DFT results

With r²SCAN, we obtain for CoMgLiNaF6 [R3, #146] a magnetization M of 0.30 Bohr magnetons per atom. With HISS, we obtain for the (100) face of Rh2CeGe2 [I4/mmm, #139] (6.2 Å thick layer) a magnetization M of 0.25 Bohr magnetons per atom. Calculations on a (100) film of Al4CoRu3 (~8 Å slab cut parallel to {110} of the cubic parent structure, with Cu occupying the outermost Al sites) with HSE (remark: doubtful) yield a magnetization M of 0.45 Bohr magnetons per atom. Calculations on the (100) face of Pt7MnGe2 [I4/mmm, #139] (5.9 Å thick layer) with GGA-PBEsol yield a magnetization M of 0.40 Bohr magnetons per atom.